Calculations on an In atom (neighbours O at 2.06, 2.09, 2.09 and 2.10 Å; nearest metal Ga at 3.18 Å; 2.3 Å from the defect) at an O vacancy (charge +1; the missing O was bonded to 4 In; nearest metals In at 2.0 Å, In at 2.3 Å, In at 2.6 Å, In at 3.4 Å and In at 3.9 Å) in a-InGaO (In:Ga = 3:1) with HSE06 on r2SCAN geometries (remark: a learned potential made the glass; it may ionize in a larger cell; this form is never the stable one in HSE06) yield a s-channel spin population in the atom's projector augmented-wave sphere of 0.021 electrons, a p contribution to the atom's net spin in its projector augmented-wave (PAW) sphere of 0.014 electrons and a d spin density integrated over the atom's PAW sphere of 0.006 electrons.

Calculations on an In atom (neighbours O at 2.07, 2.09, 2.09, 2.30 and 2.37 Å; nearest metal Zn at 2.87 Å; 4.83 Å from the defect) at an O vacancy (charge +1; the missing O was bonded to 3 In and 1 Zn; nearest metals Zn at 1.7 Å, In at 2.1 Å, In at 2.4 Å, In at 2.7 Å and In at 3.4 Å) in amorphous In-Ga-Zn-O (In:Ga:Zn = 3:1:2) with r2SCAN (remark: a learned potential made the glass; it may ionize in a larger cell; this form is never the stable one in HSE06) yield a s-channel spin population in the atom's projector augmented-wave sphere of 0.005 electrons, a p contribution to the atom's net spin in its projector augmented-wave (PAW) sphere of 0.001 electrons and a d spin density integrated over the atom's PAW sphere of 0.000 electrons.

With LAK on r2SCAN geometries, we obtain for an O atom (neighbours Ga at 1.81 Å (which has 4 O), Ga at 1.88 Å (3 O), Zn at 1.93 Å (4 O); 2.65 Å from the defect) at an O vacancy (charge +1; the missing O was bonded to 2 Ga and 2 Zn; nearest metals Ga at 1.7 Å, Zn at 2.4 Å, Zn at 2.7 Å, Ga at 2.9 Å and Zn at 3.3 Å) in a-GaZnO (Ga:Zn = 1:2) (remark: a learned potential made the glass; it may ionize in a larger cell; this form is never the stable one in HSE06) a s-channel spin population in the atom's projector augmented-wave sphere of 0.008 electrons and a p contribution to the atom's net spin in its projector augmented-wave (PAW) sphere of 0.062 electrons.

Calculations on an In atom (neighbours O at 2.05, 2.09, 2.11, 2.15 and 2.49 Å; nearest metal Ga at 3.04 Å; 3.69 Å from the defect) at an O vacancy holding one H (charge 0; as H on metal; the missing O was bonded to 2 In and 1 Zn; nearest metals Zn at 1.9 Å, In at 2.2 Å, In at 2.2 Å, In at 3.2 Å and Zn at 3.2 Å) in InGaZnO₄ in a low-density amorphous state at 5.53 g/cm³ with LAK on r2SCAN geometries (remark: a learned potential made the glass; it may ionize in a larger cell; this form is never the stable one in HSE06) yield a s-channel spin population in the atom's projector augmented-wave sphere of 0.002 electrons, a p contribution to the atom's net spin in its projector augmented-wave (PAW) sphere of 0.001 electrons and a d spin density integrated over the atom's PAW sphere of 0.000 electrons.